First-principles data

## Ga2Li2KCs3F12 in P-4m2
r2SCAN, of the electrons alone, at long wavelengths results
optical index n: 1.497
refractive index anisotropy (Δn): 0.002

## K2PdH5 in I4/mmm
r2SCAN+rVV10 results
E_f: -0.30 eV per atom